First-principles data

Q: What does HSE06 give for ScSe (scandium monoselenide) in Cmcm?
A: The calculated E_gap is 0.00 eV.